Calculated properties

Formula; System; Theory; Remark; Ratio of its resistance to that of a Cu line with a 2 nm liner (10 nm wide trench); Ratio of its resistance to that of a Cu line with a 2 nm liner (20 nm wide trench); Ratio of its resistance to that of a Cu line with a 2 nm liner (50 nm wide trench)
a polycrystalline fcc Ir interconnect line with a 1 nm nonconducting liner; trench twice as deep as wide, 295 K, diffuse walls, grains as long as the conductor is wide; r2SCAN + a Boltzmann-Landauer line model; "not checked against measurements; some of the line model's inputs missed their lab checks; the comparison may favor copper; the functionals differ widely on the bulk resistivity"; 0.940; 1.45; 2.00
polycrystalline MnP-type NiSi interconnect line with no liner; trench twice as deep as wide, 295 K, diffuse walls, grains as long as the conductor is wide; r2SCAN + a Boltzmann-Landauer line model; "not checked against measurements; some of the line model's inputs missed their lab checks; the comparison may favor copper; the grain boundaries' resistance may not be converged; the grain boundaries' resistance may depend on the cell"; 1.84; 3.28; 4.47